Simulation summary

bare Pt(111), MoCl5 adsorbed on a full inhibitor layer of butylphosphonic acid (bound by BuPO3H2 → PC4H10O3* + ½ H2; 4.8 per nm²), less one molecule per cell,, 1.67 nm² cell by transition-state theory on optB88-vdW//r²SCAN+rVV10 (remark: not checked against measurements; the reference layer relaxed to a lower form; with estimated vibrations) => Arrhenius activation energy of molecular desorption (400 °C) 1.65 eV, log10 of the rate constant of molecular desorption in s⁻¹ (250 °C) 2.2, log10 of the rate constant of molecular desorption in s⁻¹ (400 °C) 5.8, log10 of the rate constant of molecular desorption in s⁻¹ (550 °C) 8.0
OH-terminated amorphous HfO2 (6.7 OH nm⁻²), reaction [C8H17O3P]* + HfCl4 → Cl* + [C8H17O3P]HfCl3* at a full inhibitor layer of octylphosphonic acid (bound by OctPO3H2 + OH* → PC8H17O3* + H* + H2O; 5.0 per nm²), 1.19 nm² cell, gas at 10 Pa by transition-state theory on rev-vdW-DF2//r²SCAN+rVV10 (remark: not checked against measurements; one patch of a glass that a learned potential made; the product can fall back, so it assumes a further step that takes 1 s; the reference layer relaxed to a lower form; the top may be a constrained point on the way into the layer; with estimated vibrations) => log10 of the net rate per site in s⁻¹, ignoring competing reactions (150 °C) -26.3, log10 of the net rate per site in s⁻¹, ignoring competing reactions (250 °C) -24.0, log10 of the net rate per site in s⁻¹, ignoring competing reactions (350 °C) -22.4
methylated a-SiO2 (SiOCH model) with 2.8 Si-CH3 and 1.4 OH per nm², (1,3-cyclohexadiene)(methylcyclopentadienyl)iridium adsorbed on a full inhibitor layer of (dimethylamino)trimethylsilane (bound by SiMe3(NMe2) + H* → SiC3H9* + C2H7N; 0.7 per nm²), 1.45 nm² cell by transition-state theory on rev-vdW-DF2//r²SCAN+rVV10 (remark: not checked against measurements; one patch of a glass that a learned potential made; the slab may have a lower form; with estimated vibrations) => log10 of the rate constant of molecular desorption in s⁻¹ (150 °C) 12.2
clean TiN (100) facet, reaction Ru(tmm)(CO)3 → Ru(tmm)(CO)2* + CO* (Ru(tmm)(CO)3 = tricarbonyl(trimethylenemethane)ruthenium) at a full inhibitor layer of 1,3-diisopropylimidazol-2-ylidene (bound by IiPr → C9H15N2* + ½ H2; 1.7 per nm²), 1.78 nm² cell by r²SCAN+rVV10 (remark: not checked against measurements; from a constrained structure, not a true saddle; its electronic state is in doubt) => activation barrier (from the adsorbed state) 0.98 eV
hydroxylated rutile SnO2 (110) slab with 4.7 terminal OH/nm² and 4.7 bridging OH/nm², (cyclopentadienyl)tris(dimethylamido)hafnium adsorbed, 1.29 nm² cell by optB88-vdW//r²SCAN+rVV10 (remark: not checked against measurements; an electron probably moves on adsorption; sensitive to the slab's thickness) => molecular adsorption energy (negative if bound) -1.16 eV
Ru(0001), with a quarter layer of O in hcp hollows (2×2), reaction C3H9Si* → CH3* + C2H6Si* at a full inhibitor layer of (dimethylamino)trimethylsilane (bound by SiMe3(NMe2) → SiC3H9* + C2H6N*; 1.1 per nm²), 1.76 nm² cell by optB88-vdW//r²SCAN+rVV10 (remark: r2SCAN+rVV10 missed its lab check on layers' densities and losses; the products may lie far above their lowest places) => reaction energy (to the adsorbed products) 1.05 eV
amorphous Si3N4 bearing 4.3 fluorine atoms and 4.3 NH groups per square nanometer, reaction F* + Hf(MeCp)2Me(OMe) → OMe* + Hf(MeCp)2MeF (Hf(MeCp)2Me(OMe) = methoxo(methyl)bis(methylcyclopentadienyl)hafnium), 1.16 nm² cell by r²SCAN+rVV10 (remark: one patch of a glass that a learned potential made; the slab has a lower form) => Hf-F distance at the transition state (a bond that the reaction forms) 2.01 Å, O-Si distance at the transition state (a bond that the reaction forms) 1.69 Å, F-Si distance at the transition state (a bond that the reaction breaks) 2.40 Å, lower bound on the transition state's imaginary frequency 58 cm-1
Si0.5Ge0.5(100) with Si–Ge dimers each carrying OH on the Si and H on the Ge, the OH alternating sides along the row, reaction O-H* + MoOCl4 → O-MoOCl3* + HCl, 1.22 nm² cell, gas at 10 Pa by transition-state theory on HSE06-D3(BJ)//r²SCAN+rVV10 (remark: r2SCAN+rVV10 missed its lab check on sticking probabilities; an electron probably moves on adsorption; its electronic state is in doubt; one random arrangement of the alloy) => log10 of the net rate per site in s⁻¹, ignoring competing reactions (150 °C) 2.5, log10 of the net rate per site in s⁻¹, ignoring competing reactions (250 °C) 3.9, log10 of the net rate per site in s⁻¹, ignoring competing reactions (350 °C) 4.1, log10 of the net rate per site in s⁻¹, ignoring competing reactions (450 °C) 4.1
product state of Ru(chd)(CO)3 → Ru(chd)(CO)2* + CO on amorphous Ta2O5 with 4.7 OH per nm², H2 adsorbed, 1.27 nm² cell by rev-vdW-DF2//r²SCAN+rVV10 (remark: not checked against measurements; one patch of a glass that a learned potential made; the precursor's own reaction is doubtful; the slab has a lower form) => molecular adsorption energy (negative if bound) -0.08 eV
pristine Cu(111), reaction Ru(tmm)(CO)3 → Ru(tmm)(CO)2* + CO* (Ru(tmm)(CO)3 = tricarbonyl(trimethylenemethane)ruthenium) at a full inhibitor layer of butylphosphonic acid (bound by BuPO3H2 → PC4H10O3* + ½ H2; 5.4 per nm²), 1.48 nm² cell, gas at 10 Pa by transition-state theory on optB88-vdW//r²SCAN+rVV10 (remark: not checked against measurements; a higher saddle may lie on the way; a surface atom is drawn up, over an unknown barrier; an unconfirmed saddle; the inhibitors move aside, over an unknown barrier; with estimated vibrations) => log10 of the rate constant of the reaction from the adsorbed state in s⁻¹ (250 °C) -16.0
bare C54-TiSi2(001) slab, reaction C4H9S* → C4H8 + SH* at a full inhibitor layer of butanethiol (bound by BuSH → C4H9S* + H*; 5.1 per nm²), 1.57 nm² cell by transition-state theory on r²SCAN+rVV10 (remark: this method missed its lab check on layers' densities and losses; the loss may only thin the layer; the slab has a lower form; with estimated vibrations) => log10 of the net rate per site in s⁻¹, ignoring competing reactions (150 °C) -5.6, log10 of the net rate per site in s⁻¹, ignoring competing reactions (250 °C) -1.9, log10 of the net rate per site in s⁻¹, ignoring competing reactions (350 °C) 0.6, log10 of the net rate per site in s⁻¹, ignoring competing reactions (450 °C) 2.4
bare cubic TaN(100), distorted, reaction HfCpCl3 → C5H4Cl3Hf* + H* (by C-H scission, on the surface's metal atoms; HfCpCl3 = trichloro(cyclopentadienyl)hafnium), 1.54 nm² cell, gas at 10 Pa by transition-state theory on r²SCAN+rVV10 (remark: this method missed its lab check on sticking probabilities; its electronic state is in doubt; the ideal slab's distortion is peculiar to this cell; with estimated vibrations) => Arrhenius activation energy of the reaction from the adsorbed state (250 °C) 1.01 eV, log10 of the prefactor of the reaction from the adsorbed state in s⁻¹ (250 °C) 12.5, log10 of the rate constant of the reaction from the adsorbed state in s⁻¹ (250 °C) 2.8
wurtzite CoO(0001) with 5.7 bridging OH per nm² (a model of native cobalt oxide), reaction HfCl4 → HfCl3* + Cl* at a full inhibitor layer of (dimethylamino)trimethylsilane (bound by SiMe3(NMe2) + H* → SiC3H9* + C2H7N; 2.8 per nm²), less one molecule per cell,, 1.40 nm² cell, gas at 10 Pa by transition-state theory on rev-vdW-DF2//r²SCAN+rVV10 (remark: not checked against measurements; the product can fall back, so it assumes a further step that takes 1 s; this method nearly closes the oxide's gap; with estimated vibrations) => log10 of the net rate per site in s⁻¹, ignoring competing reactions (150 °C) 1.2, log10 of the net rate per site in s⁻¹, ignoring competing reactions (250 °C) 1.2, log10 of the net rate per site in s⁻¹, ignoring competing reactions (350 °C) 1.2
OH-terminated amorphous Al2O3 (7.2 OH nm⁻²), inhibitor layer of (3-aminopropyl)triethoxysilane (bound by APTES + H* → SiC7H18NO2* + C2H6O), 1.11 nm² cell by ωB97M-V//r²SCAN+rVV10 (remark: r2SCAN+rVV10 missed its lab check on layers' densities and losses; one more molecule would fit; one patch of a glass that a learned potential made; the slab has a lower form) => saturation coverage (until sites run out or further molecules gain over 0.9 eV less than the first) 1.8 molecules per nm²
bare W(110), (cyclopentadienyl)tris(dimethylamido)hafnium adsorbed on a full inhibitor layer of 1-octanethiol (bound by OctSH → C8H17S* + ½ H2; 6.1 per nm²), less one molecule per cell,, 1.48 nm² cell, gas at 10 Pa by transition-state theory on optB88-vdW//r²SCAN+rVV10 (remark: not checked against measurements; with estimated vibrations) => log10 of the equilibrium fractional coverage by the intact molecule, ignoring reactions (250 °C) -8.3
bare Mo(110), reaction Ru(acac)2(CO)2 → C12H13O6Ru* + H* (by C-H scission; Ru(acac)2(CO)2 = bis(acetylacetonato)dicarbonylruthenium), 1.54 nm² cell, gas at 10 Pa by transition-state theory on optB88-vdW//r²SCAN+rVV10 (remark: r2SCAN+rVV10 missed its lab check on sticking probabilities; a lower path may exist; with estimated vibrations) => log10 of the reverse rate constant in s⁻¹ (250 °C) -1.3, log10 of the reaction probability per collision (250 °C) 0.0